First-principles data

With DFT (PBEsol), we obtain for HfSi4Ti in Amm2, no. 38 (under uniaxial strain of -1.5% in the [100] direction) an average DOS within approximately ±0.2 eV of the Fermi level of 0.236 states/eV per atom, a strain energy of 2.844 meV per atom and a uniaxial normal stress (compression negative) of -3.743 GPa.

With DFT (PBE), we obtain for Cu3Li in I4/mmm, no. 139 an average DOS within approximately ±0.2 eV of the Fermi level of 0.310 states/eV per atom and an average Fermi velocity of 8.879 10⁵ m/s.

With DFT-LDA, we obtain for As2AuGaZn in P2/m, no. 10 (constrained to the AgZnGaAs2 lattice) an average DOS within approximately ±0.2 eV of the Fermi level of 0.304 states/eV per atom.

Calculations on an ultrathin sheet of HfSn2Te8Zr (-1.5% in-plane biaxial strain) with DFT-LDA yield an average DOS within approximately ±0.2 eV of the Fermi level of 0.387 states/eV per atom.

With AM05, we obtain for C4NbTi3 in Pmmm, no. 47 (under biaxial strain of +2.4% in the (001) plane) (remark: doubtful: the k-mesh, or the interpolation on it, may be too coarse) an average DOS within approximately ±0.2 eV of the Fermi level of 0.257 states/eV per atom.

Calculations on MoSe2TaTe2 in P-6m2, no. 187 (under uniaxial strain of -1.2% in the [1-100] direction) with optB88-vdW yield an average DOS within approximately ±0.2 eV of the Fermi level of 0.578 states/eV per atom, a strain energy of 1.371 meV per atom and a uniaxial normal stress (compression negative) of -1.478 GPa.

Calculations on MoN2W in Imm2, no. 44 (under uniaxial strain of +2% in the [100] direction) with r2SCAN meta-GGA yield an average DOS within approximately ±0.2 eV of the Fermi level of 0.517 states/eV per atom, an average Fermi velocity of 5.881 10⁵ m/s, a strain energy of 6.756 meV per atom and a uniaxial normal stress (compression negative) of 10.50 GPa.

Calculations on CoCu in P-6m2, no. 187 (under biaxial strain of -0.8% in the (10-10) plane) with WC yield an average DOS within approximately ±0.2 eV of the Fermi level of 1.032 states/eV per atom, an average Fermi velocity of 3.140 10⁵ m/s, a spin polarisation near the Fermi level of -65.99 % and a maximum site-projected spin moment of 1.621 μ_B.

Calculations on Ge3Sn in P-4m2, no. 115 with DFT-LDA yield an average DOS within approximately ±0.2 eV of the Fermi level of 0.035 states/eV per atom.

Calculations on PdTaNbS6 in Cm (+0.75% uniaxial strain along [010]) with PBE+D3(BJ) yield an average DOS within approximately ±0.2 eV of the Fermi level of 0.155 states/eV per atom, a strain energy of 0.477 meV per atom and a uniaxial normal stress (compression negative) of 1.238 GPa.

With LAK, we obtain for Ir2Si3 in P-3m1 an average DOS within approximately ±0.2 eV of the Fermi level of 0.201 states/eV per atom.

With DFT (PBE), we obtain for NiRu in Pm-3m, no. 221 an average DOS within approximately ±0.2 eV of the Fermi level of 1.208 states/eV per atom and an average Fermi velocity of 4.027 10⁵ m/s.